Simulation summary

According to r²SCAN, famatinite-type In$_{0.25}$Ga$_{0.75}$N has a formation energy per atom of -0.5 eV/atom.

At the r2SCAN+rVV10 level, the (110) surface of SiTe4 (P-4) shows a specific surface energy of 0.2 J/m2.

At the r2SCAN+rVV10 level, a (110)-oriented surface of MgTiN$_{2}$ (I$\bar{4}$2d) shows a specific surface energy of 2.1 J/m2.

At the Boltzmann equation in PET-MAD, on a structure that the potential relaxed and DFT didn't level, La$_{2}$CuO$_{4}$ (I4/mmm) (temperature: 300) shows an isotropic average of the lattice thermal conductivity κ$_{l}$ at room temperature from MLP-based BTE calculations of 4.58 W/(m·K), a largest eigenvalue of the κ$_{l}$ tensor at room temperature (MLIP + BTE) of 5.61 W/(m·K), a LTC in the most thermally resistive direction at room temperature from the phonon Boltzmann equation with MLIP force constants of 2.53 W/(m·K), a κ$_{L}$,max/κ$_{L}$,min at room temperature (MLIP, BTE) of 2.21, a Tr(κ$_{L}$)/3 of the isotope-pure crystal at room temperature from the phonon Boltzmann equation with an ML interatomic potential of 4.59 W/(m·K) and a mean relative phonon linewidth at room temperature (BTE, machine-learning potential) of 6.08 %.

According to G0W0 from r2SCAN, SrTa$_{2}$O$_{6}$ (Amm2) has a G₀W₀ conduction-band complexity factor of 3.2, a minimum eigenvalue of the G0W0 electron effective mass tensor of 0.38 mₑ, a G0W0 electron effective mass along the heaviest direction of 23.9 mₑ, an assured electron complexity factor (G0W0) of 3.2 and an assured conduction-band density of states effective mass in the G0W0 approximation of 1.69 mₑ.

According to r²SCAN, Hg$_{3}$ZnAu$_{8}$O$_{16}$ (C2) has an optical dielectric constant calculated with r2SCAN of 7.81.

At the r²SCAN level, Ni$_{4}$Al$_{3}$Si$_{5}$ (P$\bar{4}$3m) shows a smallest principal plasma frequency ħω_p of 6.48 eV, a second-highest principal plasma energy divided by the highest of 1, a total solar absorptance of a smooth, flat surface of 39 %, a visible light transmittance of a film 10 nm thick of 50 %, a localized surface plasmon resonance quality factor −ε$_{1}$/ε$_{2}$ at 633 nm of 0.00 and a spectral reflectance at 633 nm of 19 %.

According to HSE06, NaAgF$_{4}$ (I4/mcm) has a computed E$_{g}$ of 3.5 eV.